DFT results

Formula, Symmetry, System, Method, n-type conductivity mass at 300 K and a doping level of 10²⁰ cm⁻³ [mₑ], "n-type PF_max (300 K, τ = 10 fs) [μW/(cm K²)]", Maximum n-type power factor along the best axis at 300 K (τ = 10 fs) [μW/(cm K²)], p-type conductivity mass at 300 K and a doping level of 10²⁰ cm⁻³ [mₑ], "(S²σ)_max for hole doping (CRTA, τ = 10 fs, T = 300 K) [μW/(cm K²)]", Maximum p-type power factor along the best axis at 300 K (τ = 10 fs) [μW/(cm K²)]
Cd2SiTe4, I-42m, "temperature: 300, doping: 20", r2SCAN with spin-orbit coupling, 0.95, 11.9, 16.8, 1.04, 18.7, 20.8